Computed values

transition-state theory on ωB97M-V//r2SCAN+rVV10 gives the reaction [C4H7O2]* + Ru(tmm)(CO)3 → [C4H7O2]Ru(tmm)(CO)2* + CO (Ru(tmm)(CO)3 = tricarbonyl(trimethylenemethane)ruthenium) at a full inhibitor layer of butanoic acid (bound by nPrCOOH + NH2* → C4H7O2* + NH3; 4.3 per nm²) on amorphous Si3N4 with surface densities of 4.3 NH2 and 4.3 NH per nm² (1.16 nm² cell, gas at 10 Pa) (remark: not checked against measurements; its edge-sharing tetrahedra may be unusually reactive; one patch of a glass that a learned potential made; the slab has a lower form; with estimated vibrations) an Arrhenius activation energy of the surface reaction starting from the adsorbed state at 250 °C of 2.03 eV, a lg(k/s⁻¹) for the reaction starting from the adsorbed state, 250 °C of -6.1, a decadic logarithm of the reverse reaction rate constant, k in s⁻¹, at 250 °C of 11.5 and a lg of the reactive collision probability at the surface at 250 °C of -18.8.

transition-state theory on r2SCAN+rVV10 predicts that the reaction [CHO2]* + Mo(CO)6 → [CHO2]Mo(CO)5* + CO at a full inhibitor layer of HCOOH (bound by HCOOH + OH* → CHO2* + H2O; 4.5 per nm²) on a-Al2O3 with a surface OH coverage of 7.2 per nm² (1.11 nm² cell, gas at 10 Pa) (remark: not checked against measurements; one patch of a glass that a learned potential made; the slab has a lower form; with estimated vibrations) has an Arrhenius activation energy of the surface reaction starting from the adsorbed state at 250 °C of 1.31 eV, a base-10 logarithm of the Arrhenius A factor for reaction from the adsorbed precursor state in s⁻¹ at 250 °C of 12.7, a lg(k/s⁻¹) for the reaction starting from the adsorbed state, 250 °C of 0.1, a decadic logarithm of the reverse reaction rate constant, k in s⁻¹, at 250 °C of 7.4 and a lg of the reactive collision probability at the surface at 250 °C of -11.7.

transition-state theory on rev-vdW-DF2//r2SCAN+rVV10 gives the reaction Hf(NMe2)4 → C8H23HfN4* + H* (by C-H scission; Hf(NMe2)4 = tetrakis(dimethylamido)hafnium) at a full inhibitor layer of aniline (bound by aniline → aniline*; 1.8 per nm²), less one molecule per cell, on bare Pt(111) (1.67 nm² cell, gas at 10 Pa) (remark: not checked against measurements; with estimated vibrations) an Arrhenius activation energy of the surface reaction starting from the adsorbed state at 250 °C of 0.93 eV, a lg(k/s⁻¹) for the reaction starting from the adsorbed state, 250 °C of 4.1, a decadic logarithm of the reverse reaction rate constant, k in s⁻¹, at 250 °C of 7.3 and a lg of the reactive collision probability at the surface at 250 °C of -0.3.

transition-state theory on r2SCAN+rVV10 gives the reaction MoCl5 → MoCl4* + Cl* at a full inhibitor layer of methanethiol (bound by MeSH → CH3S* + ½ H2; 6.2 per nm²), less one molecule per cell, on bare TiN(100) surface (1.78 nm² cell, gas at 10 Pa) (remark: not checked against measurements; from a constrained structure, not a true saddle; its electronic state is in doubt; the adsorbed precursor is ionized, so this holds only at about one per cell; the rate leaves out the wait in a deeper state, so may be far too fast; the top may be a constrained point on the way into the layer; with estimated vibrations) an Arrhenius activation energy of the surface reaction starting from the adsorbed state at 400 °C of 0.07 eV, a base-10 logarithm of the Arrhenius A factor for reaction from the adsorbed precursor state in s⁻¹ at 400 °C of 12.2, a lg(k/s⁻¹) for the reaction starting from the adsorbed state, 400 °C of 11.7 and a log10 of the forward rate per site in s⁻¹ at 400 °C, ignoring the reverse reaction of 4.1.

transition-state theory on r2SCAN+rVV10 predicts that the reaction HfCl4 → HfCl3* + Cl* at a full inhibitor layer of p-toluidine (bound by toluidine → C7H8N* + ½ H2; 2.0 per nm²) on W(110) (clean surface) (1.48 nm² cell, gas at 10 Pa) (remark: not checked against measurements; an unconfirmed saddle; with estimated vibrations) has an Arrhenius activation energy of the surface reaction starting from the adsorbed state at 250 °C of 1.20 eV, a base-10 logarithm of the Arrhenius A factor for reaction from the adsorbed precursor state in s⁻¹ at 250 °C of 13.1, a lg(k/s⁻¹) for the reaction starting from the adsorbed state, 250 °C of 1.6, a decadic logarithm of the reverse reaction rate constant, k in s⁻¹, at 250 °C of 7.1 and a log10 of the forward rate per site in s⁻¹ at 250 °C, ignoring the reverse reaction of 0.2.

transition-state theory on HSE06-D3(BJ)//r2SCAN+rVV10 predicts that the reaction O-H* + Ru(tmm)(CO)3 → O-Ru(CO)3(tmm·H)* (Ru(tmm)(CO)3 = tricarbonyl(trimethylenemethane)ruthenium) at a full inhibitor layer of aniline (bound by aniline + OH* → C6H6N* + H2O; 2.7 per nm²) on amorphous TiO2 with 4.1 OH per nm² (1.46 nm² cell, gas at 10 Pa) (remark: not checked against measurements; an unconfirmed saddle; one patch of a glass that a learned potential made; with estimated vibrations) has an Arrhenius activation energy of the surface reaction starting from the adsorbed state at 250 °C of 1.61 eV, a lg(k/s⁻¹) for the reaction starting from the adsorbed state, 250 °C of -3.0 and a lg of the reactive collision probability at the surface at 250 °C of -12.3.

transition-state theory on r2SCAN+rVV10 predicts that the reaction C4H10O3P* + H2O → BuPO3H2 + OH* at a full inhibitor layer of butylphosphonic acid (bound by BuPO3H2 + OH* → PC4H10O3* + H2O; 3.4 per nm²) on a-SiO2 with a surface OH coverage of 4.1 per nm² (1.45 nm² cell, gas at 10 Pa) (remark: this method missed its lab check on layers' densities and losses; one patch of a glass that a learned potential made; the saddle covers only part of the step; the slab has a lower form; the top comes before the co-reactant splits) has an Arrhenius activation energy of the surface reaction starting from the adsorbed state at 250 °C of 1.37 eV, a base-10 logarithm of the Arrhenius A factor for reaction from the adsorbed precursor state in s⁻¹ at 250 °C of 12.8, a lg(k/s⁻¹) for the reaction starting from the adsorbed state, 250 °C of -0.5, a decadic logarithm of the reverse reaction rate constant, k in s⁻¹, at 250 °C of 3.4 and a lg of the reactive collision probability at the surface at 250 °C of -9.1.

transition-state theory on HSE06-D3(BJ)//r2SCAN+rVV10 gives the reaction N-H* + Ru(acac)3 → N-Ru(acac)2* + Hacac (Ru(acac)3 = tris(acetylacetonato)ruthenium) on AlN(0001) with 0.75 ML NH2 + 0.25 ML NH3 on the surface Al atoms (1.00 nm² cell, gas at 10 Pa) (remark: r2SCAN+rVV10 missed its lab check on sticking probabilities; a higher saddle may lie on the way; crowded by its periodic images; the polar slab has an unscreened field) an Arrhenius activation energy of the surface reaction starting from the adsorbed state at 250 °C of 1.39 eV, a lg(k/s⁻¹) for the reaction starting from the adsorbed state, 250 °C of -1.4, a decadic logarithm of the reverse reaction rate constant, k in s⁻¹, at 250 °C of 11.0 and a lg of the reactive collision probability at the surface at 250 °C of -13.8.

transition-state theory on ωB97M-V//r2SCAN+rVV10 gives the reaction O-H* + Hf(MeCp)2Me2 → O-Hf(MeCp)2Me* + CH4 (Hf(MeCp)2Me2 = dimethylbis(methylcyclopentadienyl)hafnium) at a full inhibitor layer of butanethiol (bound by BuSH + OH* → C4H9S* + H2O; 3.3 per nm²), less one molecule per cell, on a-HfO2 with a surface OH coverage of 6.7 per nm² (1.19 nm² cell, gas at 10 Pa) (remark: not checked against measurements; one patch of a glass that a learned potential made; with estimated vibrations) an Arrhenius activation energy of the surface reaction starting from the adsorbed state at 250 °C of 0.40 eV, a lg(k/s⁻¹) for the reaction starting from the adsorbed state, 250 °C of 7.9, a decadic logarithm of the reverse reaction rate constant, k in s⁻¹, at 250 °C of -11.8, a decadic logarithm of the rate constant for release of the gaseous product from the surface in s⁻¹ at 250 °C of 12.7 and a lg of the reactive collision probability at the surface at 250 °C of -1.8.

transition-state theory on ωB97M-V//r2SCAN+rVV10 predicts that the reaction C3H9OSi* + H2 → C3H10OSi + H* at a full inhibitor layer of (dimethylamino)trimethylsilane (bound by SiMe3(NMe2) + H* → SiC3H9* + C2H7N; 3.9 per nm²) on a-Ta2O5 with a surface OH coverage of 4.7 per nm² (1.27 nm² cell, gas at 10 Pa) (remark: r2SCAN+rVV10 missed its lab check on layers' densities and losses; one patch of a glass that a learned potential made; the slab has a lower form) has an Arrhenius activation energy of the surface reaction starting from the adsorbed state at 250 °C of 1.78 eV, a lg(k/s⁻¹) for the reaction starting from the adsorbed state, 250 °C of -7.6, a decadic logarithm of the reverse reaction rate constant, k in s⁻¹, at 250 °C of 12.5 and a lg of the reactive collision probability at the surface at 250 °C of -19.8.

transition-state theory on optB88-vdW//r2SCAN+rVV10 gives the reaction Hf(NMe2)4 → C8H23HfN4* + H* (by C-H scission; Hf(NMe2)4 = tetrakis(dimethylamido)hafnium) at a full inhibitor layer of trichloro(propyl)silane (bound by Si(nPr)Cl3 → SiC3H7Cl* + 2 Cl*; 1.3 per nm²) on bare Ru(0001) (1.57 nm² cell, gas at 10 Pa) (remark: not checked against measurements; with estimated vibrations) an Arrhenius activation energy of the surface reaction starting from the adsorbed state at 250 °C of 0.50 eV, a lg(k/s⁻¹) for the reaction starting from the adsorbed state, 250 °C of 8.2, a decadic logarithm of the reverse reaction rate constant, k in s⁻¹, at 250 °C of 5.8 and a lg of the reactive collision probability at the surface at 250 °C of -0.1.

transition-state theory on optB88-vdW//r2SCAN+rVV10 gives the reaction RuO4 → RuO4* (between the inhibitors) at a full inhibitor layer of aniline (bound by aniline → C6H6N* + ½ H2; 5.4 per nm²), less one molecule per cell, on bare Cu(111) (1.48 nm² cell, gas at 10 Pa) (remark: not checked against measurements; from a constrained structure, not a true saddle; the adsorbed precursor is ionized, so this holds only at about one per cell; the top may be a constrained point on the way into the layer; with estimated vibrations) an Arrhenius activation energy of the surface reaction starting from the adsorbed state at 250 °C of 1.13 eV and a lg(k/s⁻¹) for the reaction starting from the adsorbed state, 250 °C of 1.1.

transition-state theory on r2SCAN+rVV10 gives the reaction [C4H9S]* + GaCl3 → Cl* + [C4H9S]GaCl2* at a full inhibitor layer of butanethiol (bound by BuSH → C4H9S* + ½ H2; 5.9 per nm²) on Mo(110) (clean surface) (1.54 nm² cell, gas at 10 Pa) (remark: not checked against measurements; from a constrained structure, not a true saddle; the top may be a constrained point on the way into the layer; with estimated vibrations) an Arrhenius activation energy of the surface reaction starting from the adsorbed state at 250 °C of 1.74 eV, a base-10 logarithm of the Arrhenius A factor for reaction from the adsorbed precursor state in s⁻¹ at 250 °C of 12.1, a lg(k/s⁻¹) for the reaction starting from the adsorbed state, 250 °C of -4.7, a decadic logarithm of the reverse reaction rate constant, k in s⁻¹, at 250 °C of -10.3 and a lg of the reactive collision probability at the surface at 250 °C of -17.7.

transition-state theory on HSE06-D3(BJ)//r2SCAN+rVV10 predicts that the reaction O-H* + Ru(tmm)(CO)3 → O-Ru(CO)3(tmm·H)* (Ru(tmm)(CO)3 = tricarbonyl(trimethylenemethane)ruthenium) at a full inhibitor layer of 3-hexyne (bound by hexyne + H* → C6H11*; 3.0 per nm²), less one molecule per cell, on hydroxylated m-ZrO2(-111) slab carrying 4.5 bridging OH per nm² (1.33 nm² cell, gas at 10 Pa) (remark: not checked against measurements; the reference layer relaxed to a lower form; with estimated vibrations) has an Arrhenius activation energy of the surface reaction starting from the adsorbed state at 250 °C of 1.43 eV, a lg(k/s⁻¹) for the reaction starting from the adsorbed state, 250 °C of -0.6, a decadic logarithm of the reverse reaction rate constant, k in s⁻¹, at 250 °C of 1.5 and a log10 of the forward rate per site in s⁻¹ at 250 °C, ignoring the reverse reaction of -9.8.

transition-state theory on rev-vdW-DF2//r2SCAN+rVV10 gives the reaction Ru(chd)(CO)3 → Ru(chd)(CO)2* + CO (Ru(chd)(CO)3 = tricarbonyl(1,3-cyclohexadiene)ruthenium) on H/Si(100)-(2×1) at one H per dimer atom (1.18 nm² cell, gas at 10 Pa) (remark: this method missed its lab check on sticking probabilities) an Arrhenius activation energy of the surface reaction starting from the adsorbed state at 250 °C of 1.45 eV, a lg(k/s⁻¹) for the reaction starting from the adsorbed state, 250 °C of -0.3, a decadic logarithm of the reverse reaction rate constant, k in s⁻¹, at 250 °C of 5.4 and a lg of the reactive collision probability at the surface at 250 °C of -14.5.

transition-state theory on optB88-vdW//r2SCAN+rVV10 predicts that the reaction [C2H3O2]* + Hf(NMe2)4 → NMe2* + [C2H3O2]Hf(NMe2)3* (Hf(NMe2)4 = tetrakis(dimethylamido)hafnium) at a full inhibitor layer of acetic acid (bound by AcOH + OH* → C2H3O2* + H2O; 5.7 per nm²) on model of the native oxide film on cobalt, wurtzite CoO(0001) with bridging OH at a surface density of 5.7 nm⁻² (1.40 nm² cell, gas at 10 Pa) (remark: not checked against measurements; an unconfirmed saddle; this method nearly closes the oxide's gap; with estimated vibrations) has an Arrhenius activation energy of the surface reaction starting from the adsorbed state at 250 °C of 1.57 eV, a lg(k/s⁻¹) for the reaction starting from the adsorbed state, 250 °C of -5.2, a decadic logarithm of the reverse reaction rate constant, k in s⁻¹, at 250 °C of 3.8 and a log10 of the forward rate per site in s⁻¹ at 250 °C, ignoring the reverse reaction of -14.1.